formula, space group, case, theory, remark, surface energy [J/m2]
orthorhombic PtMoTi3(010), Cmcm, thickness t = 7.9 Å, DFT-PBEsol, -, 2.27
tetragonal Ni5ZrSc4(101), P4/mmm, thickness t = 6.1 Å, MACE-MPA-0 (machine-learned potential), -, 1.57
Ti5Mo, P-1, "(110) surface, 7.9 Å film", DFT (LDA), doubtful: it includes the strain energy of another functional's geometry, 2.54
orthorhombic In4AuPdSr2(010), Amm2, thickness t = 9.1 Å, MACE-MPA-0 (machine-learned potential), -, 0.68